bare Ta(110), B atom (in B2H4; bonded to 2 H and B, and to 3 Ta of the surface; one of 2 alike) of reacted B2H6 (split into 2 × BH2 (on Ta) and 2 × H (on Ta)), coverage 0.81 per nm² by PBEsol ΔSCF on r2SCAN+rVV10 geometries (remark: not checked against measurements; other products may be lower) → B 1s binding energy shift with respect to B bound to 4 H and another B in gaseous B2H6 (adsorbate-free surface's work function added) -4.02 eV
the reaction Al(N(CH3)2)3* + CuCl* → Al(N(CH3)2)3Cl* + Cu* on Al/Cu-terminated η2-CuAl(001) (axes b < c < a) by harmonic transition-state theory on optB88-vdW//rev-vdW-DF2 (remark: the same calculation in rev-vdW-DF2 missed its lab check on barriers) → log10 of the forward rate constant in s⁻¹ at 200 °C, per site at unit coverages 1.3, log10 of the forward rate constant in s⁻¹ at 300 °C, per site at unit coverages 3.2, log10 of the forward rate constant in s⁻¹ at 400 °C, per site at unit coverages 4.5, log10 of the reverse rate coefficient in s⁻¹ per surface site at 300 °C, for unit coverages of the reacting species 5.1
amorphous In-Ga oxide (In:Ga = 1:1), O atom (bonded to 3 In and 1 Ga; 3.06 Å from the defect) at an O vacancy holding one H (charge +1; as H on metal; the missing O was bonded to 1 In and 2 Ga; nearest metals Ga at 1.6 Å, In at 2.2 Å, Ga at 2.8 Å, In at 3.4 Å and Ga at 3.6 Å) by HSE06 on r2SCAN geometries (remark: such values missed their lab check; a learned potential made the glass; includes a lasting rearrangement of the glass) → C_Q (e²qQ/h) of ¹⁷O 2.11 MHz
(0001)-oriented α-Al2O3 with a hydroxylated surface (15.3 bridging OH sites/nm²), band of the bend of OH bonded to two Al (2 modes per cell) at the reacting site after the step O-H* + O-SiMe2(NMe2)* → (O)2SiMe2* + HNMe2 (earlier: SiMe2(NMe2)2 binds at O-H and loses NMe2 as HNMe2), lateral cell size 1.4 nm² by r2SCAN+rVV10 (remark: the product may have lower forms; less sure, as it couples to atoms that were held) → band composition (share of the assigned motion) 63 %
wurtzite Al0.67Sc0.33N(0001) film sandwiched between two Mo(110) electrodes under short-circuit boundary conditions, 8 cation planes thick, ordered alloy with zigzag chains of the rarer cation, bcc Mo strained to fit the film, abrupt single-domain model, with Ta in place of the metal of the electrode's first plane at its top interface, polarized toward the top interface, at the interface that the polarization points toward by r2SCAN+rVV10 (remark: not checked against measurements) → surface density of contacts between the film's Sc and the electrode's Ta 18.1 per nm², d_min(Sc_film–Ta_electrode) 2.94 Å, ⟨d⟩ of Sc(film)–Ta(electrode) contacts 3.61 Å
surface reaction SiHCl3* → SiCl3* + H* over NiSi(111) (Ni/Si termination) at an acac coverage of 1.9 per nm², 1.54 nm² cell, acac: acetylacetonate by harmonic transition-state theory on r2SCAN+rVV10//rev-vdW-DF2 (remark: the same calculation in rev-vdW-DF2 missed its lab check on clean surfaces' barriers; may be too fast, as any rise to the separated fragments isn't counted) → log10(k_1/s⁻¹), forward step, T = 200 °C 7.9, log10(k_1/s⁻¹), forward step, T = 300 °C 8.5, log10(k_1/s⁻¹), forward step, T = 400 °C 9.0, log₁₀ of the reaction probability per gas-surface collision at 300 °C, without blocking by the layer -3.5
amorphous Ga-Zn-O with Ga:Zn = 5:1, Ga atom (with a share of the trapped electrons; neighbours O at 1.83, 1.88 and 1.93 Å; nearest metal Ga at 2.45 Å; 1.48 Å from the defect) at an O vacancy with one H 2.1 Å away (charge -1; as H on metal; the missing O was bonded to 3 Ga; the metals nearest to the vacant site are Ga at 1.5 Å, Ga at 1.6 Å, Ga at 2.1 Å, Ga at 3.2 Å and Zn at 3.3 Å) by HSE06 ΔSCF on r2SCAN geometries (remark: not checked against measurements; a learned potential made the glass; metals trap two of the electrons; without the cell's charged background, about 0.2 eV higher per unit of positive charge) → Ga 2p chemical shift in binding energy, referenced to the average of all Ga sites in the defect-free film -0.54 eV
amorphous In-Zn oxide (In:Zn = 1:3), In atom (bonded to 6 O; to 5 O without the defect; 3.05 Å from the defect) at an O vacancy with one H 3.4 Å away (charge -1; as H on metal; the missing O was bonded to 3 In and 1 Zn; the metals nearest to the vacant site are In at 1.7 Å, Zn at 2.0 Å, Zn at 2.2 Å, Zn at 2.7 Å and Zn at 3.0 Å) by LAK on r2SCAN geometries (remark: such values missed their lab check, which had only other elements; a learned potential made the glass; it may ionize in a larger cell; metals trap two of the electrons, and in HSE06 such forms are almost never as stable as charge +1) → ¹¹⁵In nuclear quadrupole coupling constant (C_Q) 269 MHz
W/o-Hf0.5Zr0.5O2/W stack in short circuit ((001)-oriented Pca2_1 film, (111)-oriented metal), single-domain cation-ordered film of 8 cation layers, sharp interfaces, bcc W electrodes strained to the film lattice, P relative to cubic fluorite by LDA on r2SCAN+rVV10 geometries (remark: not checked against measurements; the electrode is strained by up to 6.7%) → out-of-plane electric field in the film (negative when opposite to the polarization) 5.0 MV/cm
amorphous hydrogenated carbon (a-C:H) containing 36 at.% hydrogen (C96H54 model), reaction C=C + HCl → C(Cl)-CH of one molecule with one C=C bond, at one 1.32 Å bond picked as typical, with the attacked C bonded to 3 C, and the double bond's other C to 1 H and 2 C at angles of 117° and 122° to the bond by r2SCAN+rVV10 (remark: not checked against measurements; the glass is a bond-switching model) → E(pre-reaction complex) − E(empty glass) − E(free molecule) 1.03 eV
the reaction SiH2I2* → SiHI2* + H* on Si-terminated tetragonal WSi2(112) precovered with 4.0 N(CH3)2 per nm², 1.24 nm² cell by harmonic transition-state theory on optB88-vdW//rev-vdW-DF2 (remark: the same calculation in rev-vdW-DF2 missed its lab check on clean surfaces' barriers; the barrier may be too low, as DFT didn't follow the whole path) → log10(k_1/s⁻¹), forward step, T = 200 °C 6.1, log10(k_1/s⁻¹), forward step, T = 300 °C 7.3, log10(k_1/s⁻¹), forward step, T = 400 °C 8.1, log10 of the reverse rate coefficient in s⁻¹ per surface site at 300 °C, for unit coverages of the reacting species 4.5, log₁₀ of the reaction probability per gas-surface collision at 300 °C, without blocking by the layer -5.3
Ge–Si bond oxidation by H2O2 in aqueous solution for the Ge(OSiH3)2(SiH3)-SiH3 cluster model of SiGe beneath its native oxide, 1 M etchant, +3 explicit H2O, multi-step oxidation by ωB97M-V/SMD//B3LYP-D4 (remark: this method missed its lab check; no saddle was found, so a constrained structure stands in for it) → ΔE_elec of the Ge–Si bond-breaking transition state TS2 vs. separated reactants 17.1 kJ/mol
Ir(111)-(2×2)-O (fcc hollow, 1/4 ML), band of the bend of CH bonded to two C, Ir and Pt (mixed with the bend of CH bonded to two C and Pt; C-C stretch of CH bonded to two C and Pt; the 2nd highest in wavenumber of 4 such; one mode per cell) at the reacting site after the step Pt(MeCp)Me3 → C9H15Pt* + H* (Pt(MeCp)Me3 dissociates at a C-H bond of the ring's methyl), lateral cell size 1.0 nm² by GGA-PBEsol (remark: such values missed their lab check in r2SCAN+rVV10; the product may have lower forms) → harm. freq. 982 cm^-1
wurtzite GaN (P63mc), F on N's site next to S on N's site, net spin 1 μB at charge +2 and 0 μB at charge +1 by r2SCAN + one-dimensional multiphonon theory with HSE06 coupling (remark: one charge is never the lowest (negative U); the pair isn't bound at some charges; from an extrapolated curve; such values missed their lab check badly, and real capture can be far faster) → direct non-radiative multiphonon capture cross-section for holes at 300 K, defect initially in charge state +1 3.4e-17 cm²
baddeleyite (zirconia), Hf atom occupying a Zr lattice site adjacent to a Ge atom occupying a Zr lattice site, charge -1, spin 1/2, about C1 symmetry, nucleus: Zr with 7 O at 2.04 to 2.28 Å, 3.65 Å from the atom with the most spin by r2SCAN on HSE06 geometries (remark: this charge is never the stable one) → ⁹¹Zr quadrupole coupling constant C_Q -21.4 MHz, spin density integrated over the atom's Voronoi cell 0.012 electrons
Cr at the Cu Σ3 (112)[1-10] symmetric tilt GB (fcc), areal solute density 1/0.63 nm⁻² by RPBE (remark: only its sign in r2SCAN was checked against measurements) → Rice-Wang change in work of separation per solute atom, solute at its most stable site on either fracture surface (negative if embrittling) 0.26 eV